When trigonal In2CeAs2 (P-3m1) is calculated with PW91 (remark: doubtful), the electronic density of states near the Fermi level (within about 0.2 eV) is 2.084 states/eV per atom.
When D019 Ti3Sn (P6_3/mmc) is calculated with DFT-PBE, the electronic density of states near the Fermi level (within about 0.2 eV) is 1.023 states/eV per atom.
When orthorhombic CrMnO4 (Cmmm) (at 10 GPa) is calculated with DFT-r2SCAN, the electronic density of states near the Fermi level (within about 0.2 eV) is 0.202 states/eV per atom, the spin polarization ratio near the Fermi energy is -98.04 % and the maximum site-projected spin moment is 2.580 μB.
We ran WC on tetragonal CaMnFeP2 (I-4m2) (+2% biaxial strain in the (001) plane, other dimensions held) and found that its electronic density of states near the Fermi level (within about 0.2 eV) is 0.829 states/eV per atom, its strain-induced change in total energy is 11.95 meV atom⁻¹ and its average in-plane stress (tensile positive) is 6.494 GPa.
When tetragonal BaMnCoAs2 (I-4m2) is calculated with DFT (LDA), the electronic density of states near the Fermi level (within about 0.2 eV) is 0.606 states/eV per atom and the maximum site-projected spin moment is 0.000 μB.
We ran WC on W (Im-3m) and found that its electronic density of states near the Fermi level (within about 0.2 eV) is 0.464 states/eV per atom, its ⟨vF⟩ is 8.034 10⁵ m/s, its Voigt–Reuss–Hill shear modulus is 154.8 GPa, its isotropic Young's modulus in the Voigt–Reuss–Hill (VRH) scheme is 400.0 GPa, its elastic stiffness constant C11 is 540.0 GPa and its elastic stiffness constant C12 is 211.4 GPa. In experiments on it, the shear modulus is 160 GPa (298 K, annealed), the Young's modulus is 411 GPa (fiber), the C11 is 502 GPa (single crystal, 298 K) and the C12 is 198 GPa (cubic, single crystal, 293 K).
We ran r2SCAN+rVV10 on ZnSe (P63/mmc) (remark: doubtful) and found that its electronic density of states near the Fermi level (within about 0.2 eV) is 0.035 states/eV per atom.
We ran DFT-PBEsol on fcc Ni and found that its electronic density of states near the Fermi level (within about 0.2 eV) is 1.631 states/eV per atom, its ⟨vF⟩ is 2.927 10⁵ m/s, its spin polarization ratio near the Fermi energy is -79.40 % and its maximum site-projected spin moment is 0.674 μB. Measurements on Ni (Fm-3m) find an ordered moment of 0.6 μB (fcc, for Ni, 0 K, neutron diffraction).
When TiPtTe4 (P2/m) is calculated with WC, the electronic density of states near the Fermi level (within about 0.2 eV) is 0.609 states/eV per atom, the spin polarization ratio near the Fermi energy is 14.21 % and the maximum site-projected spin moment is 0.145 μB.
When a sheet of VWTe4 (on the lattice of TaWTe4) is calculated with DFT-PBEsol, the electronic density of states near the Fermi level (within about 0.2 eV) is 0.515 states/eV per atom, the spin polarization ratio near the Fermi energy is -24.94 % and the maximum site-projected spin moment is 0.692 μB.
When InAg3O2 (R-3m) is calculated with DFT-PBE (remark: doubtful), the electronic density of states near the Fermi level (within about 0.2 eV) is 0.083 states/eV per atom.
We ran DFT-PBEsol on orthorhombic Mn2AlB (Pmn2_1) and found that its electronic density of states near the Fermi level (within about 0.2 eV) is 0.785 states/eV per atom, its spin polarization ratio near the Fermi energy is -6.01 % and its maximum site-projected spin moment is 2.030 μB.
When Hf2ZrC2N (P3m1) is calculated with DFT-PBE, the electronic density of states near the Fermi level (within about 0.2 eV) is 0.169 states/eV per atom.
We ran DFT-PBE on tetragonal BaIr2P2 (I4/mmm) and found that its electronic density of states near the Fermi level (within about 0.2 eV) is 0.510 states/eV per atom.
When hexagonal HfN (P6_3/mmc) (started as NiAs type) is calculated with DFT-PBE, the electronic density of states near the Fermi level (within about 0.2 eV) is 0.366 states/eV per atom and the ⟨vF⟩ is 5.539 10⁵ m/s.
When B2 ZrRu (Pm-3m) (+2.4% biaxial strain in the (001) plane, other dimensions held) is calculated with DFT (LDA), the electronic density of states near the Fermi level (within about 0.2 eV) is 0.338 states/eV per atom, the ⟨vF⟩ is 6.406 10⁵ m/s, the strain-induced change in total energy is 27.81 meV atom⁻¹ and the average in-plane stress (tensile positive) is 10.83 GPa.
When ScGaAl2P4 (P4/mmm) (+2% biaxial strain in the (001) plane) is calculated with DFT-r2SCAN, the electronic density of states near the Fermi level (within about 0.2 eV) is 0.252 states/eV per atom and the average in-plane stress (tensile positive) is 3.667 GPa.
We ran DFT-PBE on tetragonal ScTaFe3Pt3 (P-4m2) (+2% biaxial strain in the (001) plane) and found that its electronic density of states near the Fermi level (within about 0.2 eV) is 0.649 states/eV per atom, its spin polarization ratio near the Fermi energy is -85.91 %, its maximum site-projected spin moment is 2.232 μB, its strain-induced change in total energy is 8.736 meV atom⁻¹ and its average in-plane stress (tensile positive) is 4.361 GPa.
We ran DFT-PBE on tetragonal Mn3Fe2Ni5 (P4/mmm) (+1.5% biaxial strain in the (001) plane, other dimensions held) and found that its electronic density of states near the Fermi level (within about 0.2 eV) is 0.899 states/eV per atom, its spin polarization ratio near the Fermi energy is -62.07 %, its maximum site-projected spin moment is 3.535 μB, its strain-induced change in total energy is 5.041 meV atom⁻¹ and its average in-plane stress (tensile positive) is 4.907 GPa.
When monoclinic Fe2Co2Pd3Ni (P2/m) (+1.6% biaxial strain in the (001) plane) is calculated with DFT-r2SCAN, the electronic density of states near the Fermi level (within about 0.2 eV) is 0.667 states/eV per atom, the spin polarization ratio near the Fermi energy is -61.62 % and the maximum site-projected spin moment is 3.244 μB.
When hexagonal VTa2N3 (P-6m2) is calculated with DFT-PBE (remark: doubtful), the electronic density of states near the Fermi level (within about 0.2 eV) is 0.075 states/eV per atom.
When tetragonal InH2F (P4/mmm) (-1.5% uniaxial strain along [001]) is calculated with optB86b-vdW, the electronic density of states near the Fermi level (within about 0.2 eV) is 0.065 states/eV per atom.
When monoclinic Co3Sn3Si (Cm) (-1% biaxial strain in the (001) plane) is calculated with DFT-PBEsol, the electronic density of states near the Fermi level (within about 0.2 eV) is 0.598 states/eV per atom, the strain-induced change in total energy is 1.753 meV atom⁻¹ and the average in-plane stress (tensile positive) is -1.810 GPa.
We ran r2SCAN+rVV10 on tetragonal As2OTe2 (P4/nmm) (remark: doubtful) and found that its electronic density of states near the Fermi level (within about 0.2 eV) is 0.132 states/eV per atom.